compound & symmetry & system & method & remark & result \\
\hline
RuAl(110) (clean surface) & - & surface Ru atom (bonded to 6 Al and 4 Ru, and to Cl of the adsorbate; level with the adsorbate-free surface's top heavy atom; one of 2 alike) beside reacted SiMe2Cl2 (split into C2H6Si (on Ru) and 2 × Cl (on Al and Ru)), coverage 1.00 per nm² & r2SCAN ΔSCF on r2SCAN+rVV10 geometries & its lab check passed, but had no case like this; its calibration, in a metal, may not carry over; other products may be lower & Fermi-referenced Ru 3d5/2 XPS binding energy calibrated to a single measured peak 278.58 eV \\
clean (110) surface of tungsten & - & reaction Hf(NMe2)4 → C8H23HfN4* + H* (by C-H scission; Hf(NMe2)4 = tetrakis(dimethylamido)hafnium) at a full inhibitor layer of chlorotrimethylsilane (bound by SiMe3Cl → SiC3H9* + Cl*; 2.0 per nm²), less one molecule per cell,, 1.48 nm² cell, gas at 10 Pa & transition-state theory on rev-vdW-DF2//r2SCAN+rVV10 & not checked against measurements; an unconfirmed saddle; the inhibitors move aside, over an unknown barrier; with estimated vibrations & Arrhenius activation energy of the reaction from the adsorbed state at 250 °C 0.38 eV; lg(k/s⁻¹) for the reaction starting from the adsorbed state, 250 °C 9.4; decadic logarithm of the reverse reaction rate constant, k in s⁻¹, at 250 °C 6.3; log10 of the reactive sticking probability at 250 °C 0.0 \\
W:Hf$_{0.5}$Zr$_{0.5}$O$_2$, tetragonal P42/nmc, 6.25% cation-site substitution with 3.12% cation-site vacancies as charge compensation & - & stress-free, one quasi-random Zr15Hf14W2O64 cell & LDA & not checked against measurements; the tetragonal cell is distorted, and is tetragonal only on average & average high-frequency dielectric constant ε$_∞$ 5.41 \\
gas-phase RhCl(PF3) fragmenting into Rh(PF3) and atomic chlorine & - & - & ωB97M-V//ωB97X-D3(BJ) & not checked against measurements; a ground state's spin is unsure & D_0 3.10 eV \\
gaseous Mo(CO)(CNMe) & - & name: carbonyl(methyl isocyanide)molybdenum & CCSD(T)//ωB97X-D3(BJ) & not checked against measurements; a ground state's spin is unsure & vertical electron affinity 0.86 eV; electron affinity E(optimized neutral) − E(optimized anion) 1.31 eV \\
gas-phase ion-pair formation e⁻ + AlH(NMe3) → Al(NMe3)⁺ + H⁻ + e⁻ & - & - & B2GP-PLYP-D3(BJ)//ωB97X-D3(BJ) & not checked against measurements & reaction threshold energy from thermochemistry at 0 K 7.06 eV \\
amorphous InGaZnO4 (cooled at 270 K/ps) & - & O atom (bonded to 1 In and 2 Ga; to 2 In and 2 Ga without the defect; 3.79 Å from the defect) at interstitial H (charge -1; as a hydroxyl; nearest metals Ga at 2.2 Å, In at 2.6 Å, In at 2.6 Å, Zn at 2.9 Å and In at 3.4 Å) & LAK on r2SCAN geometries & such values missed their lab check; a learned potential made the glass; it may ionize in a larger cell; metals trap two of the electrons, and in HSE06 such forms are almost never as stable as charge +1 & nuclear quadrupole coupling constant C_Q of ¹⁷O 4.49 MHz \\
amorphous phase of In-Ga-Zn-O with 2:2:1 cation stoichiometry & - & Zn atom (bonded to 5 O at 1.89 to 2.22 Å), defect-free, quenched sample 6 & r2SCAN with semicore states & such values missed their lab check; a learned potential made the glass; the sign means little, as η is near 1 & C_Q (e²qQ/h) of ⁶⁷Zn -31.5 MHz \\
aqueous reaction in which the HO$_2$⁻ anion oxidizes the gallium–phosphorus bond of the GaP model cluster Ga(OH)$_2$(H$_2$O)-PH$_2$ & - & 3 further explicit waters, etchant at 1 mol/L, multistep oxidation & ωB97M-V/SMD//B3LYP-D4 & this method missed its lab check; probably too high, as this functional overestimates saddles with a long O-O bond; includes the metal's uptake of water; the metal may hold too few waters & Gibbs energy of the first transition state relative to the separated reactants (P-O forms and O-O breaks, 25 °C) 60.6 kJ/mol \\
cleavage of the Ge–Si bond by aqueous F⁻ in the GeHF$_2$-SiH$_3$ cluster model of SiGe & - & 3 further explicit waters, etchant at 1 mol/L, associative path & ωB97M-V/SMD//B3LYP-D4 & this method missed its lab check & electronic energy of the fourth transition state relative to the separated reactants (2 H transfers) 79.1 kJ/mol; ΔE$_{elec}$ of the product complex vs. separated reactants -91.1 kJ/mol \\
wurtzite AlN containing 33.3 at.% yttrium relative to total cations & - & (0001) film at -3% biaxial strain, one quasi-random Al32Y16N48 cell & GGA-PBEsol & the same calculation in r2SCAN+rVV10 missed its lab check & thickness coupling coefficient kt² 6.2 % \\
clean (110) surface of molybdenum & - & reaction [C4H9S]* + MoCl5 → Cl* + [C4H9S]MoCl4* at a full inhibitor layer of butanethiol (bound by BuSH → C4H9S* + ½ H2; 5.9 per nm²), less one molecule per cell,, 1.54 nm² cell, gas at 10 Pa & transition-state theory on r2SCAN+rVV10 & not checked against measurements; from a constrained structure, not a true saddle; other bonds change too; the top may be a constrained point on the way into the layer; with estimated vibrations & decadic logarithm of the reverse reaction rate constant, k in s⁻¹, at 400 °C -6.7 \\
amorphous In-Ga-Zn oxide (In:Ga:Zn = 1:2:1) & - & O atom (of a hydroxyl; neighbours Ga at 1.81 Å (which has 4 O), In at 2.09 Å (5 O); H at 1.025 Å; 1.02 Å from the defect) at an O vacancy holding two H (charge +2; as one H on metal and a hydroxyl; the missing O was bonded to 1 Ga and 3 Zn; nearest metals Zn at 1.8 Å, Zn at 1.9 Å, Zn at 2.1 Å, Ga at 2.4 Å and In at 3.4 Å) & r²SCAN & such values missed their lab check; a learned potential made the glass & nuclear quadrupole coupling constant C_Q of ¹⁷O 6.07 MHz; EFG asymmetry parameter η 0.26 \\
amorphous phase of In-Ga-Zn-O with 3:1:1 cation stoichiometry & - & Zn atom (bonded to 4 O; 3.43 Å from the defect) at an O vacancy (charge 0; the missing O was bonded to 2 In and 1 Zn; nearest metals In at 1.7 Å, Zn at 1.8 Å, In at 1.9 Å, In at 3.3 Å and Zn at 3.3 Å) & r²SCAN & such values missed their lab check; a learned potential made the glass; it may ionize in a larger cell; includes a lasting rearrangement of the glass & C_Q (e²qQ/h) of ⁶⁷Zn 31.7 MHz; EFG asymmetry parameter η 0.53 \\
cubic C & Fd$\bar{3}$m & coherent twin boundary with (111) as the twin plane & PBEsol on r2SCAN geometries & not checked against measurements & fault energy per unit area 98.2 mJ/m² \\
Al2O3 on GaN(0001) & - & Al atom (bonded to 4 O at 1.76 to 1.85 Å; 4.8 Å into the amorphous Al2O3 from the interface at the Ga face (0001) of GaN) in a stack & PBEsol ΔSCF on HSE06 geometries & atoms' shifts narrowly missed their lab check; one small model of the interface; the glass has partly ordered; the frozen core made Al's shifts 12% off in test molecules & Al 2p CLS vs. mean BE inside a-Al$_2$O$_3$ 0.37 eV; initial-state Al 2p core-level shift with respect to the average line position inside the a-Al$_2$O$_3$ 0.33 eV; Al 2p binding-energy shift due to final-state effects (reference: average line inside the amorphous Al$_2$O$_3$ film) 0.04 eV \\
charge-compensated Ga-doped tetragonal ZrO$_2$ (P42/nmc) with Ga on 6.25% of cation sites and vacancies on 1.56% of O sites & - & clamped to the polar phase's (001) plane at 0% biaxial strain, in its own lowest orientation, one quasi-random Zr30Ga2O63 cell & r2SCAN+rVV10 & - & crystallographic density 5.989 g/cm^3; effective polar phonon wavenumber 219 1/cm \\
gas-phase formation of CH$_3$B(CH$_3$)SiH$_3$ and CH$_4$ from B(CH$_3$)$_3$ and SiH$_4$ by silylation & - & - & r2SCAN-D4//ωB97X-D3(BJ) & not checked against measurements & ΔH$_r$(T = 298 K) 23.7 kJ/mol \\
polar orthorhombic (Pca21) Hf0.5Zr0.5O2 with Eu on 18.8% of the cation sites and compensating vacancies on 4.69% of the O sites & - & stress-free, one quasi-random Hf13Zr13Eu6O61 cell & HSE06 & not checked against measurements; the polar phase is strongly distorted; a more distorted form of the stress-free polar phase is lower & bulk modulus K (VRH) 191 GPa; G$_H$ 82 GPa \\
zinc blende AlN with Ca on 4.17% of the cation sites and Ti on 4.17% of the cation sites & - & stress-free, one quasi-random Al44Ca2Ti2N48 cell & r2SCAN+rVV10 & - & mean Bader charge on Al atoms 2.49 e; mean Bader charge on Ti atoms 2.03 e; mean Bader charge on Ca atoms 1.40 e; mean Bader charge on N atoms -2.42 e \\
gas-phase reaction Zn(C2H5)(hfac) → Zn(C2H5) + hfac & - & hfac: hexafluoroacetylacetonate & a collision-limit estimate on ωB97M(2)//PBE0-D3(BJ) with Lindemann falloff & not checked against measurements & log10 of the upper-bound first-order rate constant (s⁻¹) at 300 °C under 100 Pa of N$_2$ -19.4 \\
cubic Rh & Fm$\bar{3}$m & Cl bound to a monovacancy, vacancies in equilibrium, under 1 bar each of HCl and H2, if no compound forms & r²SCAN & not checked against measurements & log₁₀ solubility of Cl (Cl/host atomic ratio) at 100 °C -53.2; log₁₀ solubility of Cl (Cl/host atomic ratio) at 400 °C -31.0; log₁₀ solubility of Cl (Cl/host atomic ratio) at 800 °C -20.6 \\
an isolated pair of neutral N and Mg atoms & - & lowest electronic state found, the interaction energy over the bare nuclei's repulsion & scalar-relativistic r2SCAN & not checked against measurements & interatomic screening function at 0.3 Å separation 0.227; interatomic screening function at 0.35 Å separation 0.185; interatomic screening function at 0.4 Å separation 0.150; interatomic screening function at 0.45 Å separation 0.122; interatomic screening function at 0.5 Å separation 0.0993; interatomic screening function at 0.6 Å separation 0.0672 \\
hydroxylated monoclinic HfO2(-111), with 2.3 terminal OH and 2.3 bridging OH per nm² & - & surface Hf atom (bonded to 7 O, and to Cl of the adsorbate; 2.0 Å below the adsorbate-free surface's top heavy atom) beside intact adsorbed Si2Cl6, coverage 0.76 per nm² & PBEsol ΔSCF on r2SCAN+rVV10 geometries & its lab check passed, but had no case like this; partly dissociated, with a bond stretched by over 18%; at best metastable, as a reacted form is lower; less sure for a transition metal in a compound & binding energy offset of the hafnium 4f7/2 photoemission peak from the substrate's own peak 0.20 eV \\